NbCu2 in No. 191, at a pressure of 12 GPa by DFT (PBEsol) → DOS within ~0.2 eV of EF 0.299 states/eV per atom, average band velocity magnitude at EF 5.457 10⁵ m/s
Mg2CdZnS4 in No. 38 by r2SCANh+SOC → theoretical direct gap Eg,dir 3.383 eV
hafnium ditelluride in No. 186 by MS2 → theoretical energy band gap 0.00 eV
Pt2IBr3 in No. 1, under biaxial strain of -3% in the (001) plane by DFT (PBEsol) (remark: without LO-TO splitting) → highest Γ-point phonon frequency 245 cm^-1